Simulation summary

C_i near the a-Al2O3/a-InGa3Zn2O8 interface, 0.8 Å into the amorphous InGa3Zn2O8 from interface 2, bonded to 1 Ga + 2 O at charge +2, bonded to 1 Ga + 1 In + 1 O at charge 0
functional: DFT-HSE06
remark: one site in one model; one charge is only metastable; the glass itself may hold the carrier; this method missed its lab check
trap energy ET − EV for the +1/0 transition, with respect to the a-InGa3Zn2O8 valence band: 2.94 eV
(+1/0) charge transition level below the CBM of amorphous InGa3Zn2O8: -0.08 eV
trap energy ET − EV for the +1/0 transition, with respect to the a-Al2O3 valence band: 2.56 eV
(+1/0) charge transition level below the CBM of amorphous Al2O3: 2.88 eV

an O vacancy with added N near the interface of amorphous HfO2 on amorphous InGa3Zn2O8, 0.7 Å into the amorphous InGa3Zn2O8 from interface 1
functional: DFT-HSE06
remark: one site in one model; the glass itself may hold the carrier; includes a wider rearrangement of the stack; an unsure charge correction; this method missed its lab check
trap energy ET − EV for the +5/+3 transition, with respect to the a-InGa3Zn2O8 valence band: 2.35 eV